Computed values

Formula, Space group, System, Functional, Remark, Defect formation energy [eV]
rhombohedral Cd₃Hg₂SeTe₄, #160, "neutral Cd vacancy (next to 4 Te), 40-atom supercell, referenced to the pure elements", PET-MAD-S 1.6 (machine-learned potential), -, 2.32
Ca2RuPt3Si4, P-4m2, "neutral Pt-on-Si antisite (site 2 of 3), 30-atom cell, from the pure elements", r2SCAN, -, 0.77
BaSrZn2SiSn, P3m1, "neutral Zn vacancy (next to 3 Sn), 24-atom cell, from the pure elements", r2SCAN, -, 0.95
PtAu4, I4/m, "neutral Au-on-Pt antisite, 30-atom cell, Pt-rich", SevenNet-l3i5 (machine-learned potential), -, -0.48
rhombohedral Au₂Cu₃, #166, "neutral Cu vacancy, Cu-rich case, periodic cell with 35 atoms", r2SCAN, -, 0.45
orthorhombic Cd₃ZnS₃Se, #38, "neutral antisite S on the Se sublattice, 32-atom supercell, referenced to the pure elements", r²SCAN+SOC, doubtful: it includes the strain energy of another functional's geometry, -0.28
CrIr2Rh, I-4m2, "neutral Rh vacancy, 32-atom cell, from the pure elements", r²SCAN+rVV10, doubtful: it includes the strain energy of another functional's geometry, 2.73
Zr6RhAs2, P31m, "neutral N interstitial, 27-atom cell, from the pure elements", optB88-vdW, doubtful: it includes the strain energy of another functional's geometry, -1.74
tetragonal In₄BiTe₃, #139, "neutral Te vacancy (site 2 of 2), 32-atom supercell, referenced to the pure elements", HSE06, doubtful: it includes the strain energy of another functional's geometry, 1.56
orthorhombic Cu₃AsSe₄, #31, "neutral antisite Cu on the As sublattice, 32-atom supercell, referenced to the pure elements", LDA, doubtful: it includes the strain energy of another functional's geometry, 0.14
CuI (copper(I) iodide), -, "neutral I vacancy in a sheet, I-rich case, periodic cell with 36 atoms", optPBE-vdW, doubtful: it includes the strain energy of another functional's geometry, 2.36
rhombohedral Sr₂Rh₃Zn, #166, "neutral Rh vacancy, 24-atom supercell, referenced to the pure elements", PET-OMat-S (machine-learned potential), -, 1.01
rhombohedral Mg₂Cd₂Zn₃O₇, #160, "neutral antisite Zn on the Mg sublattice (site 2 of 2), 42-atom supercell, referenced to the pure elements", HSE06, doubtful: it includes the strain energy of another functional's geometry, 2.29
Ba4CaSn3O12, Im-3m, "neutral Ca-on-Sn antisite, 40-atom cell, from the pure elements", PET-OMat-S (machine-learned potential), -, 1.71
cubic HfFe₅, #216, "neutral C interstitial, Fe-rich case, periodic cell with 24 atoms", MACE-MPA-0 (machine-learned potential), -, 0.69
Y2NiAl4Si2, I4/mmm, "neutral Ni-on-Si antisite, 36-atom cell, from the pure elements", r2SCAN, doubtful, 0.10
rhombohedral FrBe₂BO₃F₂, #155, "neutral Fr vacancy, 36-atom supercell, referenced to the pure elements", BEEF-vdW, doubtful: it includes the strain energy of another functional's geometry, 6.06
tetragonal SrPb₂SnTe₄, #123, "neutral H interstitial, 32-atom supercell, referenced to the pure elements", PET-MAD-S 1.6 (machine-learned potential), -, 1.06
monoclinic Bi₅S₇, #12, "neutral S vacancy (site 4 of 4), Bi-rich case, periodic cell with 36 atoms", r2SCAN, doubtful, -0.07
orthorhombic NbMo₂ReS₈, #25, "neutral Mo vacancy (site 1 of 2), 24-atom supercell, referenced to the pure elements", r2SCAN, doubtful: it includes the strain energy of another functional's geometry, 5.53
tetragonal NiSiP₂, #115, "neutral antisite P on the Ni sublattice, 32-atom supercell, referenced to the pure elements", PBEsol, -, 0.88
orthorhombic ZrCuGa, #44, "neutral Cu vacancy, 24-atom supercell, referenced to the pure elements", PBEsol, -, 1.64
monoclinic BaAl₄O₇, #15, "neutral O vacancy (site 3 of 4), 48-atom supercell, referenced to the pure elements", MACE-MPA-0 (machine-learned potential), -, 6.29
Ti8N3O, C2/m, "neutral Ti interstitial, 36-atom cell, from the pure elements", vdW-DF3-opt2, doubtful: it includes the strain energy of another functional's geometry, 4.63
monoclinic BaGe₆, #11, "neutral Ge vacancy (site 2 of 3), Ba-rich case, periodic cell with 28 atoms", r2SCAN, -, 0.15
hexagonal Sr₄Zn₂AlSi₅, #187, "neutral Si vacancy (site 2 of 4), 36-atom supercell, referenced to the pure elements", r²SCAN+D4, -, -0.22
cubic V₆PtAl, #200, "neutral antisite Al on the Pt sublattice, 32-atom supercell, referenced to the pure elements", SevenNet-l3i5 (machine-learned potential), -, 1.27
orthorhombic Fe₇Co, #47, "neutral Fe vacancy (site 1 of 5), Co-rich case, periodic cell with 32 atoms", r²SCAN+rVV10, doubtful: it includes the strain energy of another functional's geometry, 2.03
Ti2Ir2In, P4/mbm, "neutral In-on-Ti antisite, 30-atom cell, from the pure elements", PET-OMat-S (machine-learned potential), -, 1.65
TiV2Ir, F-43m, "neutral Ti-on-V antisite (next to 4 Ti and 4 V), 32-atom cell, from the pure elements", MACE-MPA-0 (machine-learned potential), -, 0.08
monoclinic ordered MoSi₀.₅Ge₁.₅, #8, "neutral Ge vacancy (next to 5 Ge and 5 Mo), 36-atom supercell, referenced to the pure elements", LDA, doubtful: it includes the strain energy of another functional's geometry, 2.18
orthorhombic Mg₂Ag₃In, #65, "neutral Ag vacancy (next to 6 Ag, 3 In and 5 Mg), 36-atom supercell, referenced to the pure elements", LDA, doubtful: it includes the strain energy of another functional's geometry, 0.73